DFT results

With HSE06-D3//r2SCAN+rVV10, we obtain for Ge(100)-(2×1) with one H on each dimer atom and adsorbed F2 (coverage 0.78 per nm², reacted: split into HF (with H from the surface, unbound) and F (on Ge), 1 F-F bond opened) (remark: not checked against measurements) an adsorption energy with surface reaction, referenced to the gas-phase molecule (exothermic negative) of -6.52 eV.
With hybrid DFT (HSE06), we obtain for interstitial O near the interface of amorphous Al2O3 on amorphous InGaZnO4 (2.3 Å into the amorphous Al2O3 from interface 1, bonded to 1 Al + 1 In + 1 O at charge +1, bonded to 2 Al + 1 In at charge -2) (remark: one site in one model; a metastable level; the glass itself may hold the carrier; includes a wider rearrangement of the stack; the defect moves or rebonds away from this site; not converged with the cell's size; this method missed its lab check) a 0/-1 trap level above the valence band edge of amorphous InGaZnO4 of 1.75 eV, a CTL (0/-1) depth below the a-InGaZnO4 CBM of 0.87 eV, a 0/-1 trap level above the valence band edge of amorphous Al2O3 of 1.44 eV and a CTL (0/-1) depth below the a-Al2O3 CBM of 4.00 eV.
With ωB97X-D3(BJ), we obtain for gaseous Hf(N(SiH3)2)(CH3)Cp2 a permanent dipole moment of 3.03 D.
Calculations on a surface Cu atom (bonded to 9 Cu, and to O of the adsorbate; level with the adsorbate-free surface's top heavy atom; one of 3 alike) beside intact adsorbed OH on bare Cu(111) (coverage 1.14 per nm²) with r2SCAN on r2SCAN+rVV10 geometries yield a ground-state Bader charge of Cu of 0.19 e and a final-state partial charge on Cu from Bader analysis, including the charge of the core hole of 0.68 e.